Computed values

Sc4V3FeO12 in P-1, No. 2 by PBEsol => electronic density of states near the Fermi level (within about 0.4 eV) 0.466 states/eV per atom, spin polarisation near the Fermi level 87.23 %, max. atomic spin moment ms 1.385 μB
Ti2Ir2CoCuAl2 in P-4m2, No. 115, neutral Cu-on-Ir antisite (Cu_Ir) (site 2 of 2), 32-site supercell by r2SCAN => electronic density of states near the Fermi level (within about 0.4 eV) 0.439 states/eV per atom, spin polarisation near the Fermi level 29.83 %, total spin magnetic moment of the cell 6.018 μB, max. atomic spin moment ms 1.523 μB
NbMo4SSe9, neutral Nb-on-Mo antisite (Nb_Mo) (next to 6 Se) in a sheet, 30-site supercell by vdW-DF-C09 => electronic density of states near the Fermi level (within about 0.4 eV) 0.484 states/eV per atom
TaCo4Ag in F-43m, neutral O interstitial, 24-atom cell by PBEsol => electronic density of states near the Fermi level (within about 0.4 eV) 1.208 states/eV per atom, spin polarisation near the Fermi level -34.51 %, total spin magnetic moment of the cell 8.271 μB, max. atomic spin moment ms 0.833 μB
Pt12AuSb3 in P4/mmm, neutral Pt vacancy (site 1 of 5), 32-atom cell by PBEsol => electronic density of states near the Fermi level (within about 0.4 eV) 0.512 states/eV per atom
MgTi5Ni6 in C2/m, Ag substituting for Ti (site 2 of 3), 1 in 10 by mBEEF => electronic density of states near the Fermi level (within about 0.4 eV) 0.811 states/eV per atom
Au5Ag2Cu in C2/m, No. 12, neutral Cu vacancy defect (Vac_Cu), 32-site supercell by HSE06 => electronic density of states near the Fermi level (within about 0.4 eV) 0.236 states/eV per atom
Ba2CaTaO6 in C2/m, No. 12, Na incorporated on the Ca sublattice (Na_Ca), 1 in every 4 substituted by PBEsol => electronic density of states near the Fermi level (within about 0.4 eV) 0.947 states/eV per atom
Sc2AsSb in C2/m, No. 12 by WC => electronic density of states near the Fermi level (within about 0.4 eV) 0.222 states/eV per atom
Ag3CuCo2Sn2 in R-3m, No. 166, neutral Sn vacancy defect (Vac_Sn), 32-site supercell by r2SCAN => electronic density of states near the Fermi level (within about 0.4 eV) 0.423 states/eV per atom, spin polarisation near the Fermi level -31.69 %, max. atomic spin moment ms 1.859 μB
Sn4GeSi9 in Cm by HSE12s => electronic density of states near the Fermi level (within about 0.4 eV) 0.138 states/eV per atom
Mg3HfNi4 in P4/mmm, No. 123 by r²SCAN+SOC => electronic density of states near the Fermi level (within about 0.4 eV) 0.574 states/eV per atom
IrPd3 in I4/mmm, No. 139, neutral Pd-on-Ir antisite (Pd_Ir), 32-site supercell by r2SCAN => electronic density of states near the Fermi level (within about 0.4 eV) 1.386 states/eV per atom
FeZn2Al6 in P-62m, No. 189, neutral Zn-on-Al antisite (Zn_Al) (13-fold site), 27-site supercell by LDA => electronic density of states near the Fermi level (within about 0.4 eV) 0.443 states/eV per atom
Ge2BiInTe5 in P3m1, No. 156, Si incorporated on the In sublattice (Si_In), 1 in every 4 substituted by rVV10 => electronic density of states near the Fermi level (within about 0.4 eV) 0.304 states/eV per atom
In3Te4 in R-3m, Zr substituting for In (site 2 of 2), 1 in 12 by rev-vdW-DF2 => electronic density of states near the Fermi level (within about 0.4 eV) 0.296 states/eV per atom
Au4InSnSb2 in I4/mmm, No. 139 by HSE06 => electronic density of states near the Fermi level (within about 0.4 eV) 0.410 states/eV per atom
YOs2Si2 in I4/mmm, neutral Os interstitial, 25-atom cell by HSE06 => electronic density of states near the Fermi level (within about 0.4 eV) 0.384 states/eV per atom
pyrochlore yttrium ruthenate, Sn incorporated on the Y sublattice (Sn_Y), 1 in every 8 substituted by PBEsol (remark: doubtful: the cells may be in different spin or electronic states, so their differences needn't come from the stated change) => electronic density of states near the Fermi level (within about 0.4 eV) 0.653 states/eV per atom, spin polarisation near the Fermi level -7.55 %, total spin magnetic moment of the cell 1.455 μB, max. atomic spin moment ms 0.923 μB
Rh6NiAl5 in Cmmm, No. 65, In incorporated on the Al sublattice (In_Al) (site 1 of 3), 1 in every 15 substituted by r2SCAN => electronic density of states near the Fermi level (within about 0.4 eV) 0.324 states/eV per atom, spin polarisation near the Fermi level -37.70 %, total spin magnetic moment of the cell 4.719 μB, max. atomic spin moment ms 1.066 μB
TiTaW2 in P4mm, No. 99, neutral H interstitial (H_i), 32-site supercell by SOGGA => electronic density of states near the Fermi level (within about 0.4 eV) 1.042 states/eV per atom
Au7Ag3 in C2/m, No. 12 by HSE12s => electronic density of states near the Fermi level (within about 0.4 eV) 0.224 states/eV per atom
Y8Sn5Bi in I-4, No. 82, neutral Y vacancy defect (Vac_Y) (site 1 of 2), 28-site supercell by HISS => electronic density of states near the Fermi level (within about 0.4 eV) 0.217 states/eV per atom
Pt5Ag3 in Cm, neutral O interstitial, 32-atom cell by MGGAC => electronic density of states near the Fermi level (within about 0.4 eV) 0.643 states/eV per atom